Computed values

* monoclinic IrNi3B2 (space group C2/m), (110) surface plane, 10.1 Å film: HISS density of states within about 0.2 eV of the Fermi level 0.321 states/eV per atom
* Y2RhGa3 (space group P63/mmc), (10-10) surface, 14.2 Å film: r2SCAN density of states within about 0.2 eV of the Fermi level 0.432 states/eV per atom
* D022 VPd3 (space group I4/mmm), (100) surface plane, 3.8 Å film: v2-sregTM (remark: not the ground state) density of states within about 0.2 eV of the Fermi level 1.149 states/eV per atom, spin polarisation near the Fermi level 31.55 %, largest spin moment on one atom 1.400 μB
* trigonal Zr3NbAl2C2 (space group P3m1): PBEsol density of states within about 0.2 eV of the Fermi level 0.378 states/eV per atom, shear modulus (Hill average) 99.63 GPa, Young's modulus (Hill average) 242.8 GPa, elastic constant C11 276.5 GPa, elastic constant C12 70.82 GPa, elastic constant C13 88.98 GPa